Simulation summary

In the lab, GeTe (R3m) shows an optical gap of 0.8 eV (crystalline, approximate absorption edge, probably Burstein-shifted above the true gap). MS1 gives orthorhombic GeTe (germanium telluride) [Pnma, orthorhombic] a calculated bandgap energy of 0.3 eV.

r²SCAN gives Hf substituting for Zr in hexagonal ZrP [P63/mmc] (1 in 16) a unit-cell parameter a of 3.707 Å, a unit cell dimension c of 12.54 Å, an average nearest-neighbor distance at the 6-coordinate dopant site of 2.634 Å and a relative variation of the volume per atom of -0.271 %.

BEEF-vdW gives tetragonal Pu$_{4}$SO$_{3}$F$_{4}$ [I$\bar{4}$2m, tetragonal] (remark: doubtful: it includes the strain energy of another functional's geometry) a mixing energy relative to PuOF and PuSF in the P4/nmm structure of 85.19 meV per atom.

HSE gives Na$_{Si}$ in cubic Cr$_{3}$Si (trichromium silicide) [Pm$\bar{3}$n, cubic] (1/8 substitution) a substitution energy E$_{sub}$ of 7.4 eV.

HSE gives the (100) facet of tetragonal Rb$_{2}$AgBiCl$_{6}$ (rubidium silver bismuth chloride) [I4/m, tetragonal] (slab thickness = 14.6 Å) a calculated minimum direct band gap of 3.479 eV.

GGA-PBEsol predicts that a neutral Cu vacancy in RuNiCuAl3 [P3m1] (36-atom cell) has a mean density of states in a window of roughly ±0.4 eV centred on E$_{F}$ of 0.460 states/eV per atom.

HSE gives Y$_{Ca}$ in orthorhombic CaAgGe$_{2}$ [Pnma, orthorhombic] (1/8 substitution) a substitution energy E$_{sub}$ of -0.5 eV.

vdW-DF-cx gives monoclinic Hf$_{2}$VSe$_{3}$Te$_{3}$ [Cm, monoclinic] a calculated bandgap energy of 0.0 eV.

Measurements on undoped InP (F-43m) find a band gap of 1.35 eV (300 K). r²SCAN gives Ir$_{In}$ in InP (indium phosphide) (1/16 substitution) (remark: doubtful: the moment doesn't fit the electron count, so bands are partly filled on this k-mesh) a calculated largest spacing between adjacent energy levels near the Fermi level of 0.389 eV and a calculated gap between the highest occupied and lowest unoccupied levels of 0.000 eV.

PBEsol+DMFT predicts that hexagonal TiFeAs [P$\bar{6}$2m, hexagonal] has a largest persistent d-electron local moment in the paramagnet of 0.561 Bohr magnetons, a maximum instantaneous local moment of a d shell of 1.813 Bohr magnetons and an effective mass enhancement of 1.566.

HSE predicts that hexagonal Ca$_{3}$InN$_{3}$ [P6$_{3}$/m, hexagonal] has a calculated largest spacing between adjacent energy levels near the Fermi level of 1.450 eV and a calculated gap between the highest occupied and lowest unoccupied levels of 1.450 eV.

HSE predicts that the (101) surface of VPt [P4/mmm] (15.4 Å film) has a vacuum work function of 4.9 eV.